{"formula": "monoclinic CoGe", "case": "(110) facet, film thickness 3.6 Å", "xc": "RPBE", "remark": "doubtful: it includes the strain energy of another functional's geometry", "surface energy γ [J/m²]": 1.3}
{"formula": "trigonal CdZnO2", "sg": "P3m1", "case": "(11-20) facet, film thickness 3.4 Å", "xc": "DFT-PBE", "nearest-neighbor distance averaged over all atoms [Å]": 1.946, "vertical distance between the film's topmost and bottommost nuclei [Å]": 1.760, "minimum atomic pair distance r_min [Å]": 1.890}
{"formula": "hexagonal La2O3", "sg": "P-3m1", "case": "(0001) facet, film thickness 6.2 Å", "xc": "DFT-PBEsol", "remark": "doubtful: it includes the strain energy of another functional's geometry", "surface energy γ [J/m²]": 0.8}
{"formula": "tetragonal Hf2GeSiO8", "sg": "I-4", "case": "substitutional tantalum on the hafnium site (Ta_Hf) (site 1 of 2), 1/4 substitution", "xc": "LAK", "remark": "doubtful: it includes the strain energy of another functional's geometry", "substitutional energy [eV]": 3.8}
{"formula": "orthorhombic WMoSe4", "sg": "Pmmn", "case": "two-dimensional crystal, 1-layer-thick film", "xc": "r2SCAN+D3(BJ)", "E_vac − E_CBM [eV]": 3.8}
{"formula": "monoclinic In2Al3Ga3As8", "sg": "C2", "xc": "AM05", "remark": "doubtful: it includes the strain energy of another functional's geometry", "enthalpy of formation [eV atom⁻¹]": -0.3}
{"formula": "InAl2GaO6", "sg": "R3", "xc": "DFT-r2SCAN", "remark": "doubtful", "reciprocal of the direction-averaged inverse hole effective mass [m₀]": 1.903}
{"formula": "delta-TiH2", "xc": "optB88-vdW", "enthalpy of formation [eV atom⁻¹]": -0.5, "lab value": "formation enthalpy -144 kJ/mol (cubic, 298 K)"}
{"formula": "trigonal SnSSe", "sg": "P3m1", "case": "two-dimensional crystal, 3L", "xc": "DFT (LDA)", "cleaving energy [J/m²]": 0.2}
{"formula": "InGaSe2", "sg": "R3m", "case": "sheet, 2 layers", "xc": "DFT-PBEsol", "remark": "doubtful", "ionisation energy [eV]": 5.8}
{"formula": "rhombohedral TaS2", "sg": "R-3m", "case": "two-dimensional crystal, 2L", "xc": "PBE+D3(BJ)", "cleaving energy [J/m²]": 0.6}
{"formula": "monoclinic SnSi3", "sg": "C2/m", "case": "(100) facet, H-passivated thin film, t = 6.6 Å", "xc": "DFT-r2SCAN", "ionisation energy [eV]": 4.9}
{"formula": "KO3Cl", "case": "(010) slab, approximately 8 Å thick, with Se on the outermost O sites", "xc": "HSE06@PBE", "calculated band-gap energy [eV]": 3.5}
{"formula": "TaWMoS6", "case": "neutral sulfur vacancy defect (Vac_S) (next to 1 Ta and 2 W) in a sheet, 27-site supercell, all Δμ = 0 relative to the elemental phases", "xc": "DFT-r2SCAN", "ΔEf [eV]": 3.4}
{"formula": "monoclinic GeSi2N4", "sg": "Cc", "case": "neutral nitrogen vacancy defect (Vac_N) (site 4 of 4), 28-site supercell, all Δμ = 0 relative to the elemental phases", "xc": "PET-OMat-S (machine-learned potential)", "ΔEf [eV]": 3.6}
{"formula": "orthorhombic Ba2PbAs2", "sg": "Cmc21", "xc": "MACE-MPA-0 (machine-learned potential)", "min. optical phonon freq. at Γ (imag. as negative) [cm^-1]": 37.20}